Relaxed structures from a DFT study of these cases:
- a 2-atom Mn cluster on hydroxylated monoclinic HfO2(-111), with 2.3 terminal OH and 2.3 bridging OH per nm²
- a single Mn adatom on hydroxylated monoclinic HfO2(-111), with 2.3 terminal OH and 2.3 bridging OH per nm²
- a 3-atom Mn cluster on hydroxylated monoclinic HfO2(-111), with 2.3 terminal OH and 2.3 bridging OH per nm²
- a 4-atom Mn cluster on hydroxylated monoclinic HfO2(-111), with 2.3 terminal OH and 2.3 bridging OH per nm²
- a 5-atom Mn cluster on hydroxylated monoclinic HfO2(-111), with 2.3 terminal OH and 2.3 bridging OH per nm²
- a 6-atom Mn cluster on hydroxylated monoclinic HfO2(-111), with 2.3 terminal OH and 2.3 bridging OH per nm²

They can include metastable forms and reference structures, such as a clean host or a free molecule. Learned potentials proposed many of the starting structures, and made any amorphous part.

A slab (H12Hf36Mn3O78, net moment 3 μB), relaxed in PBEsol with the first 45 atoms held:
129
Lattice="11.8704 0 0 -4.9449 11.0328 0 0 0 29.8" pbc="T T F"
H 5.752 0.768 2.002
H 0.146 4.445 2.002
H 6.412 8.123 2.002
O 6.536 0.736 2.554
O 0.931 4.414 2.554
O 7.197 8.091 2.554
H 7.313 2.318 2.788
H 1.708 5.995 2.788
H -3.897 9.673 2.788
O 7.826 3.063 3.194
O 2.221 6.74 3.194
O -3.384 10.418 3.194
O 10.59 0.437 3.717
O 4.985 4.115 3.717
O -0.62 7.792 3.717
O 4.18 0.523 3.891
O -1.425 4.201 3.891
O 4.84 7.878 3.891
O 1.743 1.993 4.308
Hf 9.5 2.306 4.263
O 8.008 5.67 4.308
Hf 3.895 5.984 4.263
O 2.403 9.348 4.308
Hf -1.71 9.662 4.263
Hf 6.26 0.164 4.484
O 8.253 0.694 4.527
Hf 3.756 2.563 4.467
Hf 0.655 3.842 4.484
O 2.648 4.372 4.527
Hf -1.849 6.241 4.467
Hf 6.92 7.519 4.484
O -2.957 8.05 4.527
Hf 4.416 9.918 4.467
Hf 0.508 0.409 4.787
Hf 6.773 4.087 4.787
Hf 1.168 7.764 4.787
O 5.818 2.115 5.187
O 0.212 5.793 5.187
O 6.478 9.47 5.187
O -0.556 2.245 5.378
O 5.71 5.923 5.378
O 0.105 9.6 5.378
O 8.502 3.201 5.728
O 2.897 6.879 5.728
O -2.708 10.556 5.728
O 3.695 2.776 6.436
O -1.896 6.45 6.431
O 4.361 10.127 6.433
O 6.611 0.153 6.796
O 1.019 3.825 6.8
O 7.27 7.515 6.786
O 0.208 0.299 6.936
O 6.475 3.982 6.941
O 0.872 7.653 6.939
Hf 5.47 1.99 7.309
Hf -0.103 5.647 7.291
Hf 6.149 9.329 7.288
Hf -0.259 2.284 7.545
Hf 0.393 9.639 7.543
O 4.215 0.407 7.604
O -1.377 4.091 7.6
Hf 5.998 5.965 7.567
O 4.872 7.776 7.606
O 9.626 1.684 7.674
Hf 8.514 3.501 7.735
O 4.026 5.366 7.706
O -1.586 9.041 7.678
Hf 2.901 7.167 7.752
Hf -2.707 10.85 7.753
Hf 8.362 0.124 7.978
Hf 2.786 3.786 8.026
Hf -2.845 7.481 7.974
O 8.052 5.481 8.327
O 1.753 1.79 8.371
O 2.423 9.152 8.359
O 7.242 1.959 8.508
O 1.638 5.623 8.52
O -3.985 9.305 8.517
O -1.053 6.677 8.84
O 5.208 10.361 8.848
O 4.539 2.964 8.862
O -0.307 2.529 9.585
O 6.026 6.29 9.575
O 0.369 9.892 9.581
O 8.829 3.531 9.893
O 3.172 7.221 9.947
O -2.421 10.86 9.913
O 8.019 0.008 10.075
O 2.418 3.643 10.123
O -3.166 7.35 10.067
Hf 1.449 1.677 10.519
Hf 7.741 5.371 10.455
Hf 2.11 9.042 10.497
Hf 7.593 1.967 10.718
O -0.008 5.081 10.745
O 5.611 1.367 10.782
Hf 1.974 5.606 10.816
Hf -1.118 6.893 10.799
O 6.258 8.798 10.803
Hf -3.619 9.279 10.796
Hf 5.145 10.604 10.803
Hf 4.451 3.15 10.929
O 6.518 3.788 10.876
O 0.239 0.1 11.043
Hf 4.965 7.259 11.04
O 0.888 7.455 11.017
Hf -0.623 10.815 11.046
Hf -1.253 3.482 11.05
O 4.122 5.242 11.303
O 9.598 1.589 11.443
O -1.562 8.93 11.434
O -2.337 5.346 11.546
O 3.902 9.094 11.541
O 3.225 1.58 11.582
O 0.416 2.739 12.095
O 6.711 6.338 12.095
O 1.067 10.055 12.118
H 0.967 3.516 12.479
H 7.236 7.158 12.504
H 1.571 10.785 12.547
O 1.758 4.924 12.7
O 7.963 8.477 12.685
O 7.259 1.667 12.824
Mn 5.165 5.301 13.015
H -3.097 8.397 13.216
H 8.105 1.625 13.308
H 2.555 4.858 13.286
Mn 5.849 2.912 13.505
Mn 4.667 4.304 14.982

A slab (H12Hf36Mn3O78, net moment 5 μB), relaxed in rev-vdW-DF2 with the first 45 atoms held:
129
Lattice="11.8704 0 0 -4.9449 11.0328 0 0 0 29.8" pbc="T T F"
H 5.752 0.768 2.002
H 0.146 4.445 2.002
H 6.412 8.123 2.002
O 6.536 0.736 2.554
O 0.931 4.414 2.554
O 7.197 8.091 2.554
H 7.313 2.318 2.788
H 1.708 5.995 2.788
H -3.897 9.673 2.788
O 7.826 3.063 3.194
O 2.221 6.74 3.194
O -3.384 10.418 3.194
O 10.59 0.437 3.717
O 4.985 4.115 3.717
O -0.62 7.792 3.717
O 4.18 0.523 3.891
O -1.425 4.201 3.891
O 4.84 7.878 3.891
O 1.743 1.993 4.308
Hf 9.5 2.306 4.263
O 8.008 5.67 4.308
Hf 3.895 5.984 4.263
O 2.403 9.348 4.308
Hf -1.71 9.662 4.263
Hf 6.26 0.164 4.484
O 8.253 0.694 4.527
Hf 3.756 2.563 4.467
Hf 0.655 3.842 4.484
O 2.648 4.372 4.527
Hf -1.849 6.241 4.467
Hf 6.92 7.519 4.484
O -2.957 8.05 4.527
Hf 4.416 9.918 4.467
Hf 0.508 0.409 4.787
Hf 6.773 4.087 4.787
Hf 1.168 7.764 4.787
O 5.818 2.115 5.187
O 0.212 5.793 5.187
O 6.478 9.47 5.187
O -0.556 2.245 5.378
O 5.71 5.923 5.378
O 0.105 9.6 5.378
O 8.502 3.201 5.728
O 2.897 6.879 5.728
O -2.708 10.556 5.728
O -1.9 6.45 6.447
O 4.354 10.123 6.449
O 3.689 2.77 6.451
O 6.616 0.148 6.813
O 1.022 3.822 6.815
O 7.272 7.509 6.801
O 0.205 0.297 6.955
O 6.472 3.975 6.962
O 0.869 7.65 6.958
Hf 5.473 1.991 7.331
Hf -0.104 5.65 7.313
Hf 6.149 9.33 7.31
O 4.215 0.404 7.634
Hf -0.262 2.28 7.571
O -1.379 4.089 7.629
Hf 5.997 5.96 7.595
O 4.872 7.772 7.642
Hf 0.393 9.634 7.57
O 9.624 1.673 7.684
O 4.022 5.355 7.714
O -1.586 9.031 7.69
Hf 8.511 3.488 7.753
Hf 2.899 7.158 7.771
Hf -2.709 10.842 7.771
Hf 8.359 0.111 8.014
Hf -2.848 7.474 8.006
Hf 2.78 3.775 8.056
O 1.756 1.786 8.406
O 8.057 5.475 8.355
O 2.428 9.143 8.397
O -3.99 9.298 8.545
O 7.237 1.95 8.551
O 1.632 5.618 8.557
O 4.537 2.954 8.901
O -1.049 6.673 8.887
O 5.213 10.357 8.893
O -0.312 2.516 9.627
O 6.016 6.261 9.619
O 0.363 9.874 9.624
O 8.838 3.518 9.928
O -2.419 10.844 9.95
O 3.173 7.199 9.993
O -3.172 7.341 10.121
O 3.069 11.03 10.131
O 2.422 3.643 10.18
Hf 7.748 5.356 10.483
Hf 2.111 9.03 10.549
Hf 1.451 1.66 10.562
O 5.611 1.354 10.843
Hf 7.588 1.957 10.796
O -0.005 5.061 10.807
O 6.257 8.776 10.848
O 6.517 3.786 10.913
Hf 1.974 5.595 10.891
Hf -1.118 6.881 10.861
Hf -3.622 9.268 10.874
Hf 5.145 10.589 10.863
Hf 4.455 3.144 10.982
O 0.237 0.092 11.098
Hf -1.262 3.465 11.112
Hf 4.958 7.239 11.111
O 0.888 7.445 11.086
Hf -0.627 10.8 11.105
O 4.125 5.231 11.431
O 9.596 1.575 11.515
O -1.555 8.915 11.498
O 3.216 1.566 11.642
O -2.343 5.325 11.622
O 3.895 9.076 11.62
O 0.408 2.702 12.174
O 6.729 6.319 12.161
O 1.066 10.033 12.191
H 0.944 3.447 12.588
H 7.228 7.1 12.598
H 1.574 10.732 12.657
O 1.745 4.974 12.809
O 7.968 8.553 12.792
O 7.258 1.736 12.929
Mn 5.273 5.258 13.16
H 8.093 1.663 13.425
H 2.513 4.902 13.409
H -3.111 8.51 13.352
Mn 5.726 2.893 13.677
Mn 5.329 4.819 15.483

A slab (H12Hf36Mn4O78, net moment 10 μB), relaxed in r2SCAN+rVV10 with the first 45 atoms held:
130
Lattice="11.8704 0 0 -4.9449 11.0328 0 0 0 29.8" pbc="T T F"
H 5.752 0.768 2.002
H 0.146 4.445 2.002
H 6.412 8.123 2.002
O 6.536 0.736 2.554
O 0.931 4.414 2.554
O 7.197 8.091 2.554
H 7.313 2.318 2.788
H 1.708 5.995 2.788
H -3.897 9.673 2.788
O 7.826 3.063 3.194
O 2.221 6.74 3.194
O -3.384 10.418 3.194
O 10.59 0.437 3.717
O 4.985 4.115 3.717
O -0.62 7.792 3.717
O 4.18 0.523 3.891
O -1.425 4.201 3.891
O 4.84 7.878 3.891
O 1.743 1.993 4.308
Hf 9.5 2.306 4.263
O 8.008 5.67 4.308
Hf 3.895 5.984 4.263
O 2.403 9.348 4.308
Hf -1.71 9.662 4.263
Hf 6.26 0.164 4.484
O 8.253 0.694 4.527
Hf 3.756 2.563 4.467
Hf 0.655 3.842 4.484
O 2.648 4.372 4.527
Hf -1.849 6.241 4.467
Hf 6.92 7.519 4.484
O -2.957 8.05 4.527
Hf 4.416 9.918 4.467
Hf 0.508 0.409 4.787
Hf 6.773 4.087 4.787
Hf 1.168 7.764 4.787
O 5.818 2.115 5.187
O 0.212 5.793 5.187
O 6.478 9.47 5.187
O -0.556 2.245 5.378
O 5.71 5.923 5.378
O 0.105 9.6 5.378
O 8.502 3.201 5.728
O 2.897 6.879 5.728
O -2.708 10.556 5.728
O 3.693 2.759 6.43
O -1.905 6.449 6.436
O 4.364 10.111 6.433
O 6.606 0.148 6.79
O 1.009 3.836 6.795
O 7.28 7.511 6.807
O 0.207 0.29 6.943
O 6.466 3.976 6.942
O 0.864 7.656 6.946
Hf 5.49 1.977 7.289
Hf -0.122 5.67 7.309
Hf 6.158 9.326 7.291
Hf -0.269 2.279 7.542
O 4.219 0.411 7.625
O -1.381 4.086 7.602
Hf 5.994 5.959 7.587
O 4.89 7.767 7.616
Hf 0.379 9.634 7.582
O 9.627 1.674 7.666
Hf 8.512 3.497 7.74
O 4.015 5.36 7.678
Hf 2.918 7.181 7.742
O -1.598 9.037 7.691
Hf -2.694 10.85 7.752
Hf 8.363 0.117 7.965
Hf 2.755 3.794 7.974
Hf -2.833 7.45 8.011
O 1.765 1.792 8.343
O 8.039 5.469 8.337
O 2.435 9.158 8.334
O 7.231 1.951 8.498
O 1.643 5.651 8.526
O -3.983 9.306 8.549
O 4.54 2.997 8.83
O -1.066 6.653 8.859
O 5.215 10.338 8.85
O -0.287 2.533 9.573
O 5.97 6.182 9.621
O 0.378 9.875 9.614
O 8.807 3.502 9.887
O 3.233 7.255 9.929
O -2.425 10.903 9.945
O 2.391 3.655 10.062
O -3.217 7.306 10.114
O 3.093 11.025 10.051
Hf 1.465 1.694 10.495
Hf 7.708 5.333 10.481
Hf 2.11 9.051 10.457
Hf 2.029 5.624 10.74
Hf -3.65 9.292 10.746
O 5.595 1.396 10.766
Hf 7.586 1.937 10.755
Hf 4.491 3.213 10.789
O 0.013 5.055 10.778
Hf 5.151 10.612 10.802
Hf -1.155 6.819 10.894
O 6.232 8.763 10.892
O 0.228 0.101 10.996
Hf -1.269 3.469 11.039
O 6.509 3.741 10.99
O 0.897 7.442 10.994
Hf -0.649 10.897 11.131
Hf 4.968 7.156 11.177
O 4.026 5.183 11.345
O -1.578 8.886 11.262
O 9.65 1.578 11.411
O 3.244 1.717 11.556
O 9.497 5.258 11.564
O 3.881 9.14 11.65
O 0.401 2.69 12.111
O 6.723 6.292 12.095
O 1.227 10.182 12.061
H 1.757 11.03 12.35
H 0.901 3.406 12.553
O 7.322 1.294 12.705
H 7.235 6.84 12.701
O 1.662 5.181 12.798
O -3.597 8.886 12.821
H 8.131 1.204 13.217
H 2.514 5.156 13.256
Mn 0.877 7.057 13.288
Mn -1.569 8.888 13.332
H 7.533 9.093 13.4
Mn 3.379 8.391 13.573
Mn 0.863 9.517 13.998

A slab (H12Hf36Mn4O78, net moment 10 μB), relaxed in r2SCAN+rVV10 with the first 45 atoms held:
130
Lattice="11.8704 0 0 -4.9449 11.0328 0 0 0 29.8" pbc="T T F"
H 5.752 0.768 2.002
H 0.146 4.445 2.002
H 6.412 8.123 2.002
O 6.536 0.736 2.554
O 0.931 4.414 2.554
O 7.197 8.091 2.554
H 7.313 2.318 2.788
H 1.708 5.995 2.788
H -3.897 9.673 2.788
O 7.826 3.063 3.194
O 2.221 6.74 3.194
O -3.384 10.418 3.194
O 10.59 0.437 3.717
O 4.985 4.115 3.717
O -0.62 7.792 3.717
O 4.18 0.523 3.891
O -1.425 4.201 3.891
O 4.84 7.878 3.891
O 1.743 1.993 4.308
Hf 9.5 2.306 4.263
O 8.008 5.67 4.308
Hf 3.895 5.984 4.263
O 2.403 9.348 4.308
Hf -1.71 9.662 4.263
Hf 6.26 0.164 4.484
O 8.253 0.694 4.527
Hf 3.756 2.563 4.467
Hf 0.655 3.842 4.484
O 2.648 4.372 4.527
Hf -1.849 6.241 4.467
Hf 6.92 7.519 4.484
O -2.957 8.05 4.527
Hf 4.416 9.918 4.467
Hf 0.508 0.409 4.787
Hf 6.773 4.087 4.787
Hf 1.168 7.764 4.787
O 5.818 2.115 5.187
O 0.212 5.793 5.187
O 6.478 9.47 5.187
O -0.556 2.245 5.378
O 5.71 5.923 5.378
O 0.105 9.6 5.378
O 8.502 3.201 5.728
O 2.897 6.879 5.728
O -2.708 10.556 5.728
O 3.695 2.761 6.431
O -1.905 6.451 6.436
O 4.365 10.114 6.432
O 6.607 0.148 6.79
O 1.009 3.837 6.795
O 7.281 7.509 6.806
O 0.206 0.29 6.943
O 6.467 3.978 6.943
O 0.864 7.657 6.946
Hf 5.491 1.976 7.288
Hf -0.124 5.671 7.31
Hf 6.161 9.326 7.291
Hf -0.268 2.279 7.54
O 4.219 0.412 7.623
O -1.382 4.087 7.6
Hf 5.996 5.962 7.587
O 4.889 7.768 7.61
Hf 0.379 9.635 7.581
O 9.627 1.674 7.671
Hf 8.512 3.498 7.739
O 4.017 5.362 7.686
Hf 2.918 7.181 7.74
O -1.595 9.037 7.692
Hf -2.695 10.848 7.754
Hf 8.363 0.116 7.965
Hf 2.755 3.795 7.973
Hf -2.833 7.452 8.014
O 1.766 1.793 8.341
O 8.037 5.469 8.34
O 2.435 9.157 8.334
O 7.231 1.952 8.499
O 1.643 5.651 8.525
O -3.981 9.303 8.545
O 4.544 3 8.83
O 5.212 10.333 8.849
O -1.067 6.652 8.862
O -0.285 2.542 9.569
O 5.986 6.209 9.622
O 0.385 9.884 9.612
O 8.8 3.507 9.888
O 3.231 7.253 9.928
O -2.422 10.904 9.945
O 2.393 3.655 10.06
O -3.213 7.305 10.12
O 3.094 11.023 10.053
Hf 1.465 1.694 10.491
Hf 7.714 5.335 10.485
Hf 2.109 9.052 10.457
Hf 2.025 5.623 10.739
O 5.597 1.397 10.763
Hf 7.588 1.936 10.754
Hf 4.49 3.211 10.787
O 0.011 5.058 10.779
Hf -3.649 9.291 10.76
Hf 5.155 10.61 10.801
Hf -1.159 6.822 10.9
O 6.236 8.761 10.9
O 0.223 0.108 10.97
Hf -1.267 3.468 11.037
O 6.513 3.743 11.016
O 0.895 7.443 10.991
Hf -0.648 10.896 11.129
Hf 4.957 7.163 11.168
O 4.026 5.181 11.342
O -1.561 8.896 11.259
O 9.65 1.579 11.406
O 3.245 1.717 11.556
O 9.497 5.249 11.571
O 3.882 9.136 11.652
O 0.401 2.689 12.108
O 6.71 6.301 12.096
O 1.231 10.185 12.062
H 6.704 0 12.351
H 0.9 3.404 12.551
O 7.326 1.299 12.709
O 1.657 5.173 12.796
O -3.571 8.955 12.812
H 6.661 5.892 12.963
H 8.14 1.199 13.211
H 2.509 5.153 13.255
Mn 0.877 7.054 13.284
H 7.507 8.763 13.321
Mn -1.571 8.868 13.336
Mn 3.376 8.382 13.574
Mn 0.863 9.508 13.991

A slab (H12Hf36Mn4O78), relaxed in r2SCAN+rVV10 with the first 45 atoms held:
130
Lattice="11.8704 0 0 -4.9449 11.0328 0 0 0 29.8" pbc="T T F"
H 5.752 0.768 2.002
H 0.146 4.445 2.002
H 6.412 8.123 2.002
O 6.536 0.736 2.554
O 0.931 4.414 2.554
O 7.197 8.091 2.554
H 7.313 2.318 2.788
H 1.708 5.995 2.788
H -3.897 9.673 2.788
O 7.826 3.063 3.194
O 2.221 6.74 3.194
O -3.384 10.418 3.194
O 10.59 0.437 3.717
O 4.985 4.115 3.717
O -0.62 7.792 3.717
O 4.18 0.523 3.891
O -1.425 4.201 3.891
O 4.84 7.878 3.891
O 1.743 1.993 4.308
Hf 9.5 2.306 4.263
O 8.008 5.67 4.308
Hf 3.895 5.984 4.263
O 2.403 9.348 4.308
Hf -1.71 9.662 4.263
Hf 6.26 0.164 4.484
O 8.253 0.694 4.527
Hf 3.756 2.563 4.467
Hf 0.655 3.842 4.484
O 2.648 4.372 4.527
Hf -1.849 6.241 4.467
Hf 6.92 7.519 4.484
O -2.957 8.05 4.527
Hf 4.416 9.918 4.467
Hf 0.508 0.409 4.787
Hf 6.773 4.087 4.787
Hf 1.168 7.764 4.787
O 5.818 2.115 5.187
O 0.212 5.793 5.187
O 6.478 9.47 5.187
O -0.556 2.245 5.378
O 5.71 5.923 5.378
O 0.105 9.6 5.378
O 8.502 3.201 5.728
O 2.897 6.879 5.728
O -2.708 10.556 5.728
O 3.706 2.79 6.426
O -1.913 6.453 6.432
O 4.379 10.137 6.442
O 6.622 0.151 6.791
O 1.006 3.837 6.785
O 7.288 7.522 6.812
O 6.462 3.978 6.934
O 0.208 0.288 6.954
O 0.865 7.664 6.952
Hf 5.494 1.98 7.288
Hf -0.132 5.663 7.303
Hf 6.166 9.334 7.303
Hf -0.268 2.283 7.544
Hf 5.992 5.969 7.533
O 4.213 0.42 7.554
O -1.388 4.069 7.58
O 4.88 7.777 7.571
Hf 0.386 9.65 7.582
O 9.636 1.662 7.704
Hf 8.513 3.482 7.749
O 4.022 5.374 7.693
Hf 2.903 7.195 7.748
O -1.584 9.033 7.715
Hf -2.688 10.856 7.747
Hf 8.359 0.112 7.994
Hf 2.753 3.811 7.963
Hf -2.823 7.454 8.027
O 1.772 1.818 8.323
O 8.003 5.455 8.343
O 2.429 9.168 8.356
O 7.229 1.952 8.504
O 1.627 5.647 8.511
O -3.964 9.309 8.592
O 4.531 2.994 8.835
O -1.108 6.563 8.859
O 5.209 10.281 8.891
O -0.258 2.57 9.584
O 5.989 6.314 9.575
O 0.402 10.019 9.59
O 8.828 3.513 9.908
O 3.234 7.227 9.904
O -2.351 10.957 9.876
O 8.048 0.014 10.095
O 2.417 3.712 10.068
O -3.199 7.304 10.12
Hf 1.501 1.708 10.462
Hf 7.711 5.356 10.458
Hf 2.098 9.088 10.492
Hf 1.997 5.666 10.737
O 5.583 1.44 10.81
Hf 7.583 1.934 10.814
Hf 4.494 3.266 10.788
O 0.9 7.474 10.833
Hf -3.533 9.346 10.794
Hf 5.178 10.578 10.841
O 0.267 0.12 10.927
O 6.497 3.797 10.936
O 0.012 5.046 10.889
Hf -1.114 6.878 10.911
Hf -1.259 3.428 11.076
Hf 5.016 7.185 11.068
O 6.364 8.788 11.07
Hf -0.654 10.913 11.142
O -1.444 8.874 11.172
O 9.688 1.556 11.43
O 4.025 5.288 11.423
O 3.926 9.03 11.547
O 3.255 1.8 11.56
O 9.41 5.189 11.662
O 0.441 2.621 12.128
O 6.656 6.311 12.122
O 1.064 10.073 12.115
H 0.929 3.278 12.641
H 7.244 6.978 12.556
O -2.373 10.472 12.584
H 1.58 10.784 12.562
O 7.328 1.401 12.751
O 1.77 5.588 12.855
H 2.174 0.145 13.106
H 8.113 1.388 13.305
H 2.607 5.489 13.319
Mn -1.96 8.536 13.322
Mn -2.411 6.013 13.472
Mn 0.107 6.322 13.784
Mn -1.295 7.48 15.589

A slab (H12Hf36Mn4O78, net moment 8 μB), relaxed in r2SCAN+rVV10 with the first 45 atoms held:
130
Lattice="11.8704 0 0 -4.9449 11.0328 0 0 0 29.8" pbc="T T F"
H 5.752 0.768 2.002
H 0.146 4.445 2.002
H 6.412 8.123 2.002
O 6.536 0.736 2.554
O 0.931 4.414 2.554
O 7.197 8.091 2.554
H 7.313 2.318 2.788
H 1.708 5.995 2.788
H -3.897 9.673 2.788
O 7.826 3.063 3.194
O 2.221 6.74 3.194
O -3.384 10.418 3.194
O 10.59 0.437 3.717
O 4.985 4.115 3.717
O -0.62 7.792 3.717
O 4.18 0.523 3.891
O -1.425 4.201 3.891
O 4.84 7.878 3.891
O 1.743 1.993 4.308
Hf 9.5 2.306 4.263
O 8.008 5.67 4.308
Hf 3.895 5.984 4.263
O 2.403 9.348 4.308
Hf -1.71 9.662 4.263
Hf 6.26 0.164 4.484
O 8.253 0.694 4.527
Hf 3.756 2.563 4.467
Hf 0.655 3.842 4.484
O 2.648 4.372 4.527
Hf -1.849 6.241 4.467
Hf 6.92 7.519 4.484
O -2.957 8.05 4.527
Hf 4.416 9.918 4.467
Hf 0.508 0.409 4.787
Hf 6.773 4.087 4.787
Hf 1.168 7.764 4.787
O 5.818 2.115 5.187
O 0.212 5.793 5.187
O 6.478 9.47 5.187
O -0.556 2.245 5.378
O 5.71 5.923 5.378
O 0.105 9.6 5.378
O 8.502 3.201 5.728
O 2.897 6.879 5.728
O -2.708 10.556 5.728
O 3.694 2.759 6.431
O -1.907 6.45 6.433
O 4.364 10.111 6.433
O 6.606 0.148 6.792
O 1.009 3.833 6.795
O 7.281 7.512 6.807
O 0.208 0.292 6.941
O 6.465 3.977 6.942
O 0.864 7.658 6.946
Hf 5.491 1.977 7.289
Hf -0.123 5.669 7.306
Hf 6.159 9.326 7.289
Hf -0.271 2.277 7.542
O 4.22 0.412 7.621
O -1.381 4.084 7.6
Hf 5.993 5.959 7.588
O 4.891 7.768 7.612
Hf 0.383 9.634 7.59
O 9.624 1.673 7.668
Hf 8.512 3.497 7.74
O 4.015 5.362 7.681
Hf 2.917 7.188 7.743
O -1.594 9.037 7.698
Hf -2.691 10.852 7.751
Hf 8.36 0.114 7.967
Hf 2.756 3.796 7.97
Hf -2.833 7.45 8.008
O 1.767 1.793 8.344
O 8.036 5.468 8.34
O 2.434 9.157 8.341
O 7.228 1.953 8.501
O 1.643 5.651 8.519
O -3.98 9.31 8.548
O 4.542 2.997 8.833
O 5.223 10.344 8.844
O -1.077 6.641 8.851
O -0.29 2.526 9.574
O 5.967 6.18 9.623
O 0.387 9.893 9.622
O 8.805 3.501 9.887
O 3.24 7.253 9.926
O -2.418 10.907 9.947
O 2.394 3.662 10.059
O -3.218 7.309 10.112
O 3.097 11.03 10.05
Hf 1.469 1.699 10.494
Hf 7.706 5.335 10.484
Hf 2.109 9.04 10.486
Hf 7.589 1.937 10.75
Hf 2.022 5.629 10.724
Hf -3.646 9.294 10.741
O 5.596 1.402 10.773
Hf 4.492 3.221 10.791
O 0.007 5.047 10.775
Hf 5.163 10.623 10.791
Hf -1.161 6.816 10.885
O 0.865 7.432 10.917
O 6.242 8.765 10.893
O 0.238 0.105 11.001
Hf -1.27 3.469 11.039
O 6.508 3.746 10.993
Hf -0.642 10.902 11.131
Hf 4.962 7.161 11.182
O -1.577 8.889 11.263
O 9.65 1.579 11.418
O 4.021 5.194 11.359
O 3.246 1.723 11.557
O 9.491 5.254 11.568
O 3.911 9.159 11.636
O 0.404 2.692 12.111
O 6.719 6.3 12.103
O 1.242 10.189 12.08
H 6.712 0.021 12.369
H 0.9 3.412 12.548
O 7.329 1.287 12.708
H 7.245 6.869 12.679
O 1.662 5.2 12.788
O -3.589 8.877 12.825
H 8.147 1.198 13.206
H 2.516 5.158 13.241
Mn 0.895 7.074 13.243
Mn -1.564 8.881 13.316
H 7.557 9.114 13.411
Mn 3.346 8.438 13.467
Mn 0.837 9.497 13.999

A slab (H12Hf36Mn4O78, net moment 8 μB), relaxed in r2SCAN+rVV10 with the first 45 atoms held:
130
Lattice="11.8704 0 0 -4.9449 11.0328 0 0 0 29.8" pbc="T T F"
H 5.752 0.768 2.002
H 0.146 4.445 2.002
H 6.412 8.123 2.002
O 6.536 0.736 2.554
O 0.931 4.414 2.554
O 7.197 8.091 2.554
H 7.313 2.318 2.788
H 1.708 5.995 2.788
H -3.897 9.673 2.788
O 7.826 3.063 3.194
O 2.221 6.74 3.194
O -3.384 10.418 3.194
O 10.59 0.437 3.717
O 4.985 4.115 3.717
O -0.62 7.792 3.717
O 4.18 0.523 3.891
O -1.425 4.201 3.891
O 4.84 7.878 3.891
O 1.743 1.993 4.308
Hf 9.5 2.306 4.263
O 8.008 5.67 4.308
Hf 3.895 5.984 4.263
O 2.403 9.348 4.308
Hf -1.71 9.662 4.263
Hf 6.26 0.164 4.484
O 8.253 0.694 4.527
Hf 3.756 2.563 4.467
Hf 0.655 3.842 4.484
O 2.648 4.372 4.527
Hf -1.849 6.241 4.467
Hf 6.92 7.519 4.484
O -2.957 8.05 4.527
Hf 4.416 9.918 4.467
Hf 0.508 0.409 4.787
Hf 6.773 4.087 4.787
Hf 1.168 7.764 4.787
O 5.818 2.115 5.187
O 0.212 5.793 5.187
O 6.478 9.47 5.187
O -0.556 2.245 5.378
O 5.71 5.923 5.378
O 0.105 9.6 5.378
O 8.502 3.201 5.728
O 2.897 6.879 5.728
O -2.708 10.556 5.728
O 3.696 2.761 6.431
O -1.906 6.452 6.434
O 4.365 10.114 6.432
O 6.607 0.148 6.791
O 1.009 3.834 6.794
O 7.282 7.51 6.805
O 0.207 0.291 6.942
O 6.466 3.978 6.942
O 0.864 7.658 6.946
Hf 5.491 1.977 7.288
Hf -0.124 5.67 7.308
Hf 6.161 9.325 7.289
Hf -0.27 2.278 7.54
O 4.22 0.412 7.619
O -1.383 4.085 7.596
Hf 5.995 5.963 7.588
O 4.89 7.769 7.609
Hf 0.384 9.635 7.588
O 9.624 1.674 7.673
Hf 8.512 3.498 7.739
O 4.018 5.363 7.689
Hf 2.916 7.187 7.741
O -1.592 9.037 7.699
Hf -2.693 10.85 7.753
Hf 8.361 0.112 7.966
Hf 2.756 3.796 7.969
Hf -2.833 7.452 8.011
O 1.768 1.793 8.342
O 8.035 5.469 8.342
O 2.435 9.156 8.34
O 7.228 1.954 8.502
O 1.642 5.651 8.519
O -3.979 9.306 8.544
O 4.545 3 8.833
O 5.218 10.335 8.844
O -1.078 6.64 8.855
O -0.285 2.539 9.569
O 5.986 6.213 9.625
O 0.392 9.897 9.619
O 8.799 3.508 9.887
O 3.237 7.252 9.924
O -2.415 10.906 9.947
O 2.396 3.662 10.057
O -3.213 7.308 10.119
O 3.098 11.029 10.051
Hf 1.47 1.698 10.489
Hf 7.713 5.338 10.486
Hf 2.109 9.041 10.483
Hf 7.591 1.936 10.748
Hf 2.02 5.628 10.725
O 5.599 1.403 10.773
Hf 4.492 3.218 10.789
O 0.006 5.051 10.778
Hf -3.646 9.292 10.757
Hf 5.166 10.62 10.79
Hf -1.164 6.82 10.892
O 0.865 7.434 10.918
O 6.245 8.762 10.897
O 0.232 0.112 10.968
Hf -1.268 3.468 11.038
O 6.513 3.746 11.02
Hf -0.641 10.9 11.129
Hf 4.951 7.167 11.176
O -1.56 8.898 11.262
O 9.649 1.581 11.414
O 4.021 5.191 11.36
O 3.248 1.724 11.557
O 9.491 5.246 11.575
O 3.91 9.156 11.638
O 0.403 2.69 12.109
O 6.704 6.301 12.103
O 1.245 10.189 12.08
H 6.714 0.02 12.368
H 0.901 3.409 12.547
O 7.333 1.291 12.71
O 1.66 5.19 12.787
O -3.557 8.963 12.817
H 6.66 5.879 12.964
H 8.155 1.192 13.2
H 2.514 5.152 13.24
Mn 0.903 7.07 13.243
H 7.524 8.8 13.339
Mn -1.564 8.87 13.323
Mn 3.354 8.43 13.477
Mn 0.843 9.491 13.994
